According to HSE06, C<sub>4</sub>H<sub>2</sub>Ag<sub>2</sub>O<sub>4</sub> [P2<sub>1</sub>/c, monoclinic] has a computed band gap of 3.05 eV.

At the HSE06 level, Ac<sub>2</sub>CrO<sub>6</sub> [C2/c, monoclinic] shows a computed band gap of 3.07 eV.

At the HSE06 level, Bi2FePd3O8 [P-1] shows a computed band gap of 0.00 eV.

At the HSE06 level, Y<sub>3</sub>BiS<sub>6</sub> [R-3, rhombohedral] shows a computed band gap of 2.86 eV.

According to HSE06, NaAc2OsO6 [P21/c] has a computed band gap of 2.56 eV.

At the HSE06 level, Hf3TiFe8 [R3m] shows a computed band gap of 0.00 eV.

According to HSE06, Li3(NH)(NH2) [Pm] has a computed band gap of 3.31 eV.

At the HSE06 level, BaMgSn<sub>2</sub> [Pnma, orthorhombic] shows a computed band gap of 0.00 eV.

According to HSE06, KAl2(PO4)2(OH)·4H2O [Pba2] has a computed band gap of 6.92 eV.

At the r²SCAN level, calcium tetrafluoroborate (Ca(BF<sub>4</sub>)<sub>2</sub>) [C2/c, monoclinic] shows a computed band gap of 9.41 eV.

According to HSE06, RbYbCoO<sub>3</sub> [Cmcm, orthorhombic] has a computed band gap of 3.58 eV.

According to HSE06, BaSr2MnS4 [Cmcm] has a computed band gap of 2.95 eV.

According to HSE06, CsKO [R3m] has a computed band gap of 2.55 eV.

At the HSE06 level, Fr<sub>2</sub>KV<sub>3</sub>F<sub>12</sub> [R-3, rhombohedral] shows a computed band gap of 3.33 eV.

At the HSE06 level, marcasite-type chromium diantimonide shows a computed band gap of 0.00 eV. Measurements on it find a band gap of 0.14 eV (marcasite/loellingite type, 200 to 260 K, thermal gap, from slope Eg/2kT, resistivity vs temperature).

At the HSE06 level, Sr<sub>3</sub>AcFe<sub>2</sub>O<sub>8</sub> [Amm2, orthorhombic] shows a computed band gap of 0.93 eV.